First-principles data

tetragonal Ca<sub>7</sub>LaCo<sub>8</sub>N<sub>8</sub> (space group No. 115) by r2SCAN -> average volume per atom 15.1 A^3/atom
triclinic Ti<sub>2</sub>P<sub>4</sub>TeSe<sub>11</sub> (space group No. 1) by r2SCANh -> average volume per atom 30.5 A^3/atom
orthorhombic YInW<sub>2</sub>N<sub>6</sub> (space group No. 26) by r2SCAN -> D<sub>calc</sub> 8.85 g/cm^3, decomposition energy ΔE<sub>d</sub> (compound minus competing phases) 69 meV per atom, E<sub>coh</sub> 5.82 eV/atom
trigonal Be<sub>15</sub>Al<sub>4</sub>O<sub>21</sub> (space group No. 157), (10-10) slab by r2SCAN -> surface energy per unit area 1.53 J/m2
monoclinic Cu<sub>4</sub>MgO<sub>3</sub> (space group No. 6) by r2SCAN -> magnetic moment 0.02 μ_B/atom
orthorhombic TiVO<sub>4</sub> (space group No. 20) by r2SCAN+U -> average volume per atom 11.2 A^3/atom
triclinic Cu<sub>2</sub>ZrGeO<sub>6</sub> (space group No. 2) by r2SCAN -> average volume per atom 10.7 A^3/atom
orthorhombic Ru<sub>3</sub>P<sub>4</sub> (space group No. 62) by r2SCAN+rVV10 -> magnetic moment 0.00 μ_B/atom
Pb5SnO8 (space group P2/m) by HSE06 -> theoretical electronic band gap 1.70 eV
tetragonal Ni<sub>2</sub>Pd<sub>3</sub>Cu<sub>2</sub>Au (space group No. 99) by r2SCAN -> theoretical electronic band gap 0.00 eV
monoclinic B<sub>2</sub>O<sub>2</sub>S (space group No. 8) by r2SCAN+rVV10 -> bulk modulus B 17 GPa
orthorhombic Ti<sub>2</sub>NbMo (space group No. 47) by r2SCAN -> bulk modulus B 152 GPa
orthorhombic Ca<sub>3</sub>SiSe<sub>5</sub> (space group No. 57) by r2SCAN -> average volume per atom 27.6 A^3/atom
MgZnNiPtS4 (space group Pc) by r2SCAN+rVV10 -> theoretical direct band gap 0.99 eV
monoclinic BiInTe (space group No. 11), spin polarisation off by r2SCAN+rVV10 -> D<sub>calc</sub> 6.44 g/cm^3, E<sub>coh</sub> 2.81 eV/atom
LaNi2Rh5B2 (space group Cmmm), (021) surface by PBEsol -> surface energy per unit area 2.01 J/m2
trigonal BaCa<sub>2</sub>P<sub>2</sub> (space group No. 164) by r2SCAN+rVV10 -> bulk modulus B 44 GPa
cubic ZnAl<sub>2</sub>Se<sub>4</sub> (space group No. 227), (100) slab by r2SCAN -> surface energy per unit area 0.53 J/m2
PrCuO3 (space group Pnma) by r2SCAN+U -> D<sub>calc</sub> 6.69 g/cm^3, decomposition energy ΔE<sub>d</sub> (compound minus competing phases) 48 meV per atom
rhombohedral Fe<sub>3</sub>AlC (space group No. 166), j: 0.41, double counting: fixed, bands: r2scan, kelvin: 600 by r2SCAN+DMFT at 600 K with J = 0.41 eV and a fixed double counting, paramagnetic -> E<sub>g</sub> (DMFT, paramagnetic) 0.0 eV, DMFT mass renormalization 1.49, γ<sub>DMFT</sub> per f.u. 16.5 mJ/(mol K²), largest screened local moment along one axis from paramagnetic DMFT 0.28 Bohr magnetons, maximum root-mean-square z component of the instantaneous local moment in DMFT 1.61 Bohr magnetons
triclinic Cs<sub>2</sub>Cu<sub>3</sub>AuF<sub>11</sub> (space group No. 1) by r2SCAN+U -> theoretical direct band gap 1.95 eV
orthorhombic ZrRe<sub>2</sub>B<sub>3</sub> (space group No. 63) by r2SCAN -> D<sub>calc</sub> 12.54 g/cm^3, E<sub>coh</sub> 6.96 eV/atom, D(E<sub>F</sub>) 0.37 per eV per atom
rhombohedral CsTiTe<sub>2</sub> (space group No. 166), (11-23) slab by r2SCAN -> surface energy per unit area 0.11 J/m2
monoclinic Pd<sub>2</sub>InF<sub>7</sub> (space group No. 15) by r2SCAN -> D<sub>calc</sub> 5.03 g/cm^3, decomposition energy ΔE<sub>d</sub> (compound minus competing phases) 74 meV per atom, E<sub>coh</sub> 3.57 eV/atom
protoenstatite (MgSiO<sub>3</sub>) by the RPA on two polymorphs -> RPA correction to ΔE relative to the starting polymorph 0.0 meV per atom, RPA energy relative to the starting structure 0.0 meV per atom, extra stabilisation relative to the starting phase due to the random phase approximation 0.0 meV per atom
orthorhombic TlCoO<sub>2</sub> (space group No. 36) by r2SCAN -> average volume per atom 18.2 A^3/atom
ZnSn2SiO5 (space group P21) by r2SCAN+rVV10 -> ΔH<sub>f</sub> -1.96 eV/atom
trigonal CoGeMoSe<sub>6</sub> (space group No. 156) by r2SCAN+rVV10 -> D<sub>calc</sub> 6.37 g/cm^3, decomposition energy ΔE<sub>d</sub> (compound minus competing phases) 107 meV per atom, E<sub>coh</sub> 3.84 eV/atom, D(E<sub>F</sub>) 0.30 per eV per atom
monoclinic NiPd<sub>2</sub>O<sub>3</sub> (space group No. 6) by r2SCAN+U -> average volume per atom 11.5 A^3/atom
W4Sb2Se11 (space group P1) by r2SCAN+rVV10 -> D<sub>calc</sub> 7.11 g/cm^3, decomposition energy ΔE<sub>d</sub> (compound minus competing phases) 48 meV per atom, E<sub>coh</sub> 4.50 eV/atom
tetragonal Sr<sub>3</sub>Tc<sub>2</sub>O<sub>7</sub> (space group No. 139) by HSE06 -> average volume per atom 13.2 A^3/atom
RhAs (space group P21/c), no spin by r2SCAN+rVV10 -> ΔH<sub>f</sub> -0.50 eV/atom